detailed balance with unit sticking on optB88-vdW//rev-vdW-DF2 gives CO2 adsorbed on Si-terminated hexagonal MoSi2(10-11) (remark: the same calculation in rev-vdW-DF2 missed its lab check on binding energies) a base-10 logarithm of the desorption rate constant in s⁻¹ at 200 °C of 10.7, a base-10 logarithm of the desorption rate constant in s⁻¹ at 300 °C of 11.8 and a base-10 logarithm of the desorption rate constant in s⁻¹ at 400 °C of 12.5.
detailed balance with unit sticking on optB88-vdW//rev-vdW-DF2 gives cyclo[C(CH₂CH₃)CH₂CH₂CH₂CH] adsorbate on the Al-terminated (100) surface of RuAl (remark: the same calculation in rev-vdW-DF2 missed its lab check on binding energies) a base-10 logarithm of the desorption rate constant in s⁻¹ at 200 °C of 6.3, a base-10 logarithm of the desorption rate constant in s⁻¹ at 300 °C of 8.4 and a base-10 logarithm of the desorption rate constant in s⁻¹ at 400 °C of 9.8.